Computed values

## GdFe2B2 (I4/mmm, no. 139), (101) surface plane, 13.4 Å film
PBEsol results
density of states within about 0.2 eV of the Fermi level: 0.645 states/eV per atom
spin polarisation near the Fermi level: -24.30 %
largest spin moment on one atom: 6.916 μB

## KBr2Cl (Cm, no. 8), Se substituting for Br (3-fold site), 1 in 16
HSE06 results
remark: doubtful: it relaxed to a cell whose proportions differ from the given one's by over 8%
calculated widest gap near the Fermi level: 1.589 eV
calculated gap between filled and empty levels: 1.589 eV
net spin moment of the cell: 1 μB
largest spin moment on one atom: 0.460 μB